Within HSE, BaMgSn (P63/mmc) is found to have a calculated minimum direct band gap of 0.52 eV and a calculated Eg (with SOC) of 0.00 eV. LaScNi2Sn2 (P-3m1) was studied in r²SCAN, where its La 5d contribution to N(EF) in states per eV per La atom equals 0.58, its La 4f contribution to N(EF) in states per eV per La atom equals 0.064, its Sc 3d contribution to N(EF) in states per eV per Sc atom equals 0.30, its Ni 3d contribution to N(EF) in states per eV per Ni atom equals 0.41, its Sn 5s contribution to N(EF) in states per eV per Sn atom equals 0.010 and its Sn 5p contribution to N(EF) in states per eV per Sn atom equals 0.28. Within r²SCAN, Ta2VRu (P4/mmm) is found to have a modulus of the vanadium nuclear quadrupole coupling e²Qq/h of 3.27 MHz, a highest nuclear quadrupole resonance frequency of vanadium of 0.701 MHz, an electric field gradient Vzz at Ru of 7.93 ×10²¹ V/m², an electric field gradient asymmetry η at the ruthenium nucleus of 0.00, a modulus of the ruthenium nuclear quadrupole coupling e²Qq/h of 88.2 MHz and a highest nuclear quadrupole resonance frequency of ruthenium of 26.5 MHz. Within r²SCAN, HfPdAu (P4/nmm) is found to have a bulk modulus B0 of 175 GPa.